{"formula": "Al2Cu2Ca", "sg": "No. 139", "xc": "r2SCAN", "photon-energy span of the hyperbolic band [eV]": 0.00, "CIELAB chroma": 9, "color coordinate L*": 86, "redness (a*)": -2, "CIELAB yellow-blue coordinate b*": 8, "minimum principal-axis plasma energy ħω_p,min [eV]": 5.78}
{"formula": "SrZnSi", "sg": "P63/mmc", "xc": "r2SCAN", "photon-energy span of the hyperbolic band [eV]": 0.00, "CIELAB chroma": 14, "color coordinate L*": 75, "redness (a*)": -4, "CIELAB yellow-blue coordinate b*": 13, "minimum principal-axis plasma energy ħω_p,min [eV]": 0.95}